Within DFT-r2SCAN, tetragonal VHfZrNbO₈ [I-4, #82] (at 6 GPa) is found to have a volume of 10 Å³ per atom.